DFT results

* zinc-blende GaP (space group F-43m), (110) surface, 5.8 Å film: MS2 EA 5.07 eV [measured: electron affinity = 3.45 eV (single crystal, (110) face, cleaved surface, approximate preliminary value, photoemission)]
* rhombohedral Mg$_{2}$AsI (11$\bar{2}$0) (space group R3m), film thickness 6.6 Å: PET-MAD-S 1.6+D3(BJ) (machine-learned potential) (remark: doubtful: the cell's symmetry or starting geometry may have kept it from a lower structure) γ$_{surf}$ 0.51 J/m^2
* palladium titanium molybdenum sulfide (PdTiMoS6) (space group No. 8), nanosheet, number of layers: 3: DFT (PBE) N(E) within ~0.2 eV of E$_{F}$ 0.219 states/eV per atom
* SnGeSi4O12 (space group C2): HSE03 (remark: doubtful: it includes the strain energy of another functional's geometry) enthalpy of mixing ΔH$_{mix}$ from the C2 end members GeSi$_{2}$O$_{6}$ and SnSi$_{2}$O$_{6}$ 2.570 meV per atom
* In2TeSe (space group P63mc): SevenNet-l3i5+D3(BJ) (machine-learned potential) (remark: without LO-TO splitting) maximum zone-center phonon frequency (no LO-TO splitting) 200 cm-1
* tetragonal ordered Al$_{0.2}$Sc$_{0.8}$N (space group I4/m), substitutional oxygen impurity at the nitrogen site (next to 2 Al and 4 Sc), 1 out of 15: r2SCAN meta-GGA substitution energy E$_{sub}$ -3.02 eV
* monoclinic Te$_{2}$GeO$_{6}$ (space group P2$_{1}$/c): SevenNet-0 (machine-learned potential) ΔH$_{f}$ -1.28 eV/atom
* orthorhombic scandium indium aluminum nitride Sc$_{2}$InAlN$_{4}$ (space group Pmmm): PBEsol0 (remark: doubtful: it includes the strain energy of another functional's geometry) enthalpy of mixing ΔH$_{mix}$ from the Pmmm end members Sc$_{3}$AlN$_{4}$ and In$_{3}$AlN$_{4}$ 10.20 meV per atom
* Fe2P-type barium chloride: SevenNet-l3i5 (machine-learned potential) ΔH$_{f}$ -2.59 eV/atom [measured: BaCl2 (α, Pnma): formation enthalpy = -858.6 kJ/mol (298.15 K, solution calorimetry)]
* monoclinic yttrium scandium gallium nitride YSc$_{4}$GaN$_{6}$ (space group P2/m), substitutional carbon impurity at the nitrogen site (site 2 of 4), 1 out of 12: DFT-LDA (remark: doubtful: it includes the strain energy of another functional's geometry) substitution energy E$_{sub}$ 4.82 eV
* monoclinic ordered Hf$_{0.5}$Ti$_{0.5}$Se$_{2}$ (space group C2/m), two-dimensional structure, 2 layers thick: DFT (PBEsol) electron work function 5.39 eV
* rhombohedral YTeF (11$\bar{2}$0) (space group R$\bar{3}$m), film thickness 4.1 Å: DFT (PBEsol) mean distance to the closest neighbouring atom 2.547 Å, slab thickness d between the centres of the outermost atoms 2.536 Å, shortest interatomic distance 2.170 Å